DFT results

K3(B12H12)Cl (space group No. 166); r2SCAN; me* (∥ ab) 0.46 mₑ; electron effective mass me* along the c direction 0.51 mₑ
ZrTaMo2 (space group No. 44); r2SCAN; E_f -0.1 eV/atom
Y5Si2Sb (space group I4/mcm); r2SCAN; spontaneous magnetization 0.11 T; DOS spin polarization at EF 57 %
LaCo2Al5 (space group Immm); r2SCAN; bare plasma frequency ωpl 4.12 eV; RMS Fermi velocity 4.56 ×10⁵ m/s; electrical resistivity times electron MFP 13.9 ×10⁻¹⁶ Ω m²; minimum unscreened plasma frequency 3.15 eV; ħω_p (max) 4.87 eV; resistivity × MFP along the best axis 10.0 ×10⁻¹⁶ Ω m²
ZrPt2Cu2 (space group No. 12); r2SCAN; N_4d(EF) of Zr in states/(eV·Zr atom) 0.73; N_5d(EF) of Pt in states/(eV·Pt atom) 0.29; N_3d(EF) of Cu in states/(eV·Cu atom) 0.10
ordered Rb1.5K0.5TlI3 (space group No. 12); r2SCAN+rVV10; rubidium 4p occupation number per atom 6.0; occupied Rb 4p band center relative to the valence band maximum -9.85 eV; potassium 3p occupation number per atom 6.0; occupied K 3p band center relative to the valence band maximum -12.68 eV; thallium 6s occupation number per atom 2.0; occupied Tl 6s band center relative to the valence band maximum -3.58 eV
La3Y2Ga3O12 (space group No. 230); r2SCAN; volume 14 Å³ per atom
Sc3NiPt2 (space group No. 123); r2SCAN; scandium 3d occupation number per atom 1.9; occupied Sc 3d band center relative to the Fermi level -2.76 eV; nickel 3d occupation number per atom 8.9; occupied Ni 3d band center relative to the Fermi level -2.04 eV; platinum 5d occupation number per atom 9.0; occupied Pt 5d band center relative to the Fermi level -3.88 eV
Ba6AgTe2I3 (space group No. 12); r2SCAN+rVV10; tellurium 5p occupation number per atom 5.4; occupied Te 5p band center relative to the Fermi level -3.43 eV; iodine 5p occupation number per atom 5.7; occupied I 5p band center relative to the Fermi level -5.41 eV
SrZr(BO3)2 (space group R-3); r2SCAN; magnitude of the Zr quadrupole coupling constant 9.06 MHz; highest Zr NQR frequency 2.72 MHz; Vzz(B) 2.72 ×10²¹ V/m²; ηQ(B) 0.00; magnitude of the B quadrupole coupling constant 2.67 MHz; highest B NQR frequency 1.34 MHz
SnSb4Se7 (space group No. 11); r2SCAN+rVV10; selenium 4p occupation number per atom 4.5; occupied Se 4p band center relative to the valence band maximum -2.92 eV
marinite Li2Mn(SO4)2; r2SCAN+U; K0 48 GPa